First-principles data

Formula  Space group  Case  Functional  Remark  Result  measured
orthorhombic InS  Pnnm  -  r2SCAN+rVV10 with independent particles and HSE06's gap, where absorption reaches 1 per μm  by direct transitions alone, 0.62 eV above the indirect gap  photon energy at which the absorption coefficient reaches 1 μm⁻¹ 2.42 eV  -
ordered Ga₀.₂₅Al₀.₇₅P  P3m1  temperature: 300, grain: 20  r2SCAN+rVV10  -  r2SCAN-BTE phonon thermal conductivity at 300 K, maximised over all directions 64.55 W m⁻¹ K⁻¹; κL (avg., isotopically pure, 300 K, r2SCAN-BTE) 56.41 W m⁻¹ K⁻¹; fractional four-phonon contribution to the inverse lifetime of heat-carrying phonons at 300 K from Boltzmann transport theory at the r2SCAN level 7.2 %; phonon mean free path at 50% cumulative lattice thermal conductivity at 300 K (BTE, r2SCAN) 280.1 nm; κL along a at 300 K (BTE, r2SCAN) 64.55 W m⁻¹ K⁻¹; lattice contribution to the thermal conductivity along b at 300 K (Boltzmann transport, r2SCAN meta-GGA) 64.55 W m⁻¹ K⁻¹  -
CuPt-ordered InAs₀.₅P₀.₅  R3m  -  HSE  -  enthalpy of formation -0.34 eV/atom  -
NdCr(BO₃)₂  R3̄  temperature: 300  Boltzmann equation in the hybrid HSE06  -  average phonon broadening relative to mode frequency at 300 K from the BTE with the HSE06 hybrid functional 1.94 %; off-diagonal share of the lattice thermal conductivity at 300 K in an HSE06 BTE calculation 5.43 %  -
TiNbTe₄  P2/m  -  r2SCAN+D4  -  enthalpy of formation -0.67 eV/atom  -
HgPt2O6  Pnnm  -  GGA-PBEsol  -  crystallographic density Dx 11.10 g/cm3; density of states at the Fermi level 0.72 per eV per atom  -
Heusler Fe₂VAl  -  -  r²SCAN  -  crystallographic density Dx 6.96 g/cm3; formation energy with respect to competing phases -43 meV/atom; cohesive energy 4.66 eV/atom  -
Ca3Ti2O7  Cmc21  -  HSEsol  -  enthalpy of formation -3.33 eV/atom  formation enthalpy = -3.454 eV/atom (298 K)
Sc₄Nb₅C₄N₅  P3̄m1  -  r²SCAN  -  electrical resistivity at 300 K 73.6 uOhm cm  -
GdAlSiO  R3̄m  -  r²SCAN  -  maximum local moment m_max 6.84 μB; saturation magnetic polarisation Js 0.00 T; energy of the lowest non-ferromagnetic order relative to the ferromagnetic state -6 meV per magnetic atom  -
Li₂PbSiTe₄  I4̄2m  -  Meep, on r2SCAN+rVV10 with the gap of HSE06  -  WGP ER (λ = 248 nm) 32.9 dB; 248 nm transmittance as a wire-grid polarizer 44 %  -
LiNb3O8  P21/c  (001) surface  r²SCAN  -  ionization potential (IP) 8.82 eV  -